Compound & Space group & System & Theory & ³¹P chemical shift [ppm] \\
\hline
Be₄P₂S & I-4m2, no. 119 & element: P & an NMR calculation (GIPAW in r²SCAN-L, calibrated on measured shifts) & -451 \\